DFT results

## diffusion of the pair of substitutional Ge and a vacancy on Al sites in bulk L12 Al3Sc
r2SCAN results
remark: not checked against measurements
barrier to migration: 1.22 eV

## θ-TaN (P-6m2), V migration by the vacancy mechanism, path: the lowest for long-range travel within one plane, on Ta's site, paired with a vacancy of Ta
RPBE results
remark: not checked against measurements
activation barrier for hopping: 3.27 eV
activation volume for migration (positive when the barrier increases with pressure): 3.4 Å3
strain derivative of the migration barrier for biaxial strain in the (001) plane (tensile positive): -155 meV/%
minimum strain derivative of the migration barrier over orientations, uniaxial stress along [100] (tensile strain positive): -110 meV/%
upper limit over orientations of the slope of hopping barrier versus tensile strain, uniaxial loading along [100]: 56 meV/%

## Nb2N (P-31m, No. 162), interstitial Li (Li_i) diffusion
RPBE on r2SCAN geometries results
remark: not checked against measurements
activation energy for migration within the (001) plane: 1.31 eV
3D migration barrier: 1.44 eV
solution energy at the highest saddle point, relative to bulk Li: 4.97 eV

## diffusion of the pair of substitutional Al and a vacancy on Si sites in bulk C11b MoSi2
PBEsol results
remark: not checked against measurements
barrier to migration: 0.62 eV

## ZrSi2 (Cmcm, No. 63), interstitial Cu (Cu_i) diffusion, c < a < b setting
RPBE on r2SCAN geometries results
remark: not checked against measurements
activation energy for migration within the (010) plane: 2.10 eV
upper-bound activation energy for migration in three dimensions: 4.00 eV
solution energy at the highest saddle point, relative to bulk Cu: 2.83 eV

## Re (P6_3/mmc, No. 194), Cr diffusion via vacancies, on the Re sublattice, in a pair with one Re vacancy
RPBE on r2SCAN geometries results
remark: not checked against measurements
3D migration barrier: 1.40 eV
peak energy of the highest impurity–vacancy exchange step, measured from the most strongly bound impurity–vacancy pair: 1.00 eV
impurity–vacancy binding energy (positive if attractive): 0.09 eV

## NiSi2 (Fm-3m, No. 225), interstitial Ta (Ta_i) diffusion
r2SCAN results
remark: not checked against measurements; a lower path may be missing
3D migration barrier: 5.37 eV
solution energy at the highest saddle point, relative to bulk Ta: 6.06 eV

## TiSi2 (Cmcm, No. 63), Sc diffusion via vacancies, replacing titanium, paired with a titanium vacancy, with a < c < b
PBEsol on r2SCAN geometries results
remark: not checked against measurements; an upper bound; activation energies built on it missed their lab check
migration energy along [001]: 5.05 eV
upper bound on the migration barrier within the (010) plane: 5.82 eV
upper-bound activation energy for migration in three dimensions: 6.86 eV
peak energy of the highest impurity–vacancy exchange step, measured from the most strongly bound impurity–vacancy pair: 4.45 eV

## monoclinic ZrO2, interstitial Co (Co_i) diffusion, path: the lowest for long-range travel along one line, charge +2
r2SCAN results
remark: a change of spin could lower the barrier; not checked against measurements
activation barrier for hopping: 3.23 eV

## NbC (Fm-3m, No. 225), Zn diffusion via vacancies, on the C sublattice, in a pair with one C vacancy
PBEsol on r2SCAN geometries results
remark: not checked against measurements; the ideal crystal is unstable in this method; activation energies built on it missed their lab check
3D migration barrier: 2.68 eV
peak energy of the highest impurity–vacancy exchange step, measured from the most strongly bound impurity–vacancy pair: 2.68 eV

## diffusion of the pair of substitutional P and a vacancy on Ni sites along the coincidence interface of NiAl(110) with Si-terminated 3C-SiC(111), matched at 10:14 surface cells, rotated by 10.9°, SiC strained by 1.4% and -0.6%
RPBE results
remark: the same calculation in r2SCAN missed its lab check; an idealized interface; a path might leave an antisite behind
migration barrier along [1-10]: 2.56 eV
lowest activation energy for migration along the boundary minus that in the bulk: 0.74 eV
migration barrier in the easiest direction minus the bulk's, plus the segregation energy: -0.86 eV

## diffusion of the interstitial O along the coincidence interface of tetragonal WSi2(110) with Ta-terminated WC-type TaN(0001), near-coincidence 4:9 cell, rotated through 0.2°, TaN layer under 3.1% and 2.3% in-plane strain
r2SCAN results
remark: this method missed its lab check; an idealized interface
migration barrier along [-111]: 2.59 eV
in-plane migration barrier perpendicular to [-111]: 2.59 eV
lowest activation energy for migration along the boundary minus that in the bulk: 1.64 eV
migration barrier in the easiest direction minus the bulk's, plus the segregation energy: -2.78 eV